Calculations on a neutral Al atom on Ge's site in Ge(001)-(2×1)-Cl surface (1.28 nm² cell) with r2SCAN+rVV10 yield an average Al–host bond length in the topmost atomic layer of 2.53 angstrom, an average bond length between Al in the second atomic layer and its host neighbors of 2.48 angstrom, a mean nearest-neighbour Al–host distance in the third atomic layer, between dimer rows of 2.47 angstrom, a mean Al–host bond length at a layer-3 site under a dimer row of 2.46 angstrom, a mean Al–host bond length in the fourth atomic layer (between the dimer rows) of 2.47 angstrom and a mean nearest-neighbour Al–host distance in the fourth atomic layer, below a dimer row of 2.44 angstrom.